Computed values

crystal  functional  remark  result
Fm-3m SrS(100) on I4/mmm Ba2ZrS4(001)  r²SCAN+rVV10  -  interfacial work of separation 0.490 J/m^2; shortest film–substrate distance 2.96 Å; interfacial dipole energy 0.0215 eV
tetragonal BaTe₂(100)/hexagonal MoTe₂(0001)  r²SCAN+rVV10 with HSE06 band edges  -  hole barrier from the film into the substrate 0.751 eV; electron barrier from the substrate into the film 0.622 eV
cubic ScAl₃(100) on a zinc-blende BN(100) substrate, lattice match 2  r²SCAN+rVV10  this method failed a lab check: work of separation  interfacial work of separation 3.43 J/m^2
L12 ScRh₃(100) on a B1 ThSe(100) substrate, lattice match 2  r²SCAN+rVV10  -  interfacial work of separation 3.57 J/m^2; shortest film–substrate distance 2.39 Å; work function difference (film minus the substrate) 2.27 eV